DFT results

| crystal | space group | method | energy at which direct absorption first reaches 1 per micrometre [eV] | theoretical optical absorption onset relative to E$_g$ [eV] | energy at which direct absorption first reaches 10 per micrometre [eV] | direct optical absorption coefficient α at λ = 589 nm [per μm] | theoretical maximum power conversion efficiency of a 0.5 μm thick solar cell from direct absorption [%] |
|---|---|---|---|---|---|---|---|
| MgAl2Br8 | C2/c | r2SCAN+rVV10 shifted to the HSE06 gap | 5.35 | 0.15 | 6.19 | 0.00 | 0.0 |
| C$_8$H$_7$N$_3$O$_2$ | P-1, triclinic | r2SCAN+rVV10 shifted to the HSE06 gap | 3.79 | 0.06 | 3.79 | 0.00 | 0.3 |
| C17H15NO2S | P-1 | r2SCAN+rVV10 shifted to the HSE06 gap | 3.78 | 0.08 | 4.55 | 0.00 | 0.3 |
| Rb$_2$V$_3$Cl$_8$ | C2/m, monoclinic | r2SCAN+U+rVV10 shifted to the HSE06 gap | 4.45 | 0.33 | 6.86 | 0.00 | 0.0 |
| RbCdZrF$_7$ | Cmcm, orthorhombic | r2SCAN shifted to the HSE06 gap | 8.20 | 0.66 | 8.80 | 0.00 | 0.0 |
| CrVO4-type FeVO$_4$ | - | r2SCAN+U shifted to the HSE06 gap | 3.57 | 0.21 | 3.73 | 0.00 | 1.0 |
| KNa$_2$Tl$_3$Br$_6$ | C2/m, monoclinic | r2SCAN+rVV10 shifted to the HSE06 gap | 4.04 | 0.21 | 4.66 | 0.00 | 0.0 |
| BiP$_3$O$_9$ | P2$_1$/c, monoclinic | r2SCAN shifted to the HSE06 gap | 6.26 | 0.05 | 6.50 | 0.00 | 0.0 |
| Cs$_3$AgO$_2$ | Pnnm, orthorhombic | r2SCAN+rVV10 shifted to the HSE06 gap | 3.04 | 0.18 | 4.14 | 0.00 | 4.3 |
| AcRhH6 | R-3m | r2SCAN shifted to the HSE06 gap | 3.39 | 0.21 | 3.45 | 0.00 | 1.6 |
| C$_{18}$H$_{16}$Cl$_2$N$_4$Pd | P-1, triclinic | r2SCAN+rVV10 shifted to the HSE06 gap | 4.42 | 0.34 | 4.67 | 0.00 | 0.0 |
| RbAgCdBr$_4$ | P2$_1$/m, monoclinic | r2SCAN+rVV10 shifted to the HSE06 gap | 3.70 | 0.18 | 4.78 | 0.00 | 0.5 |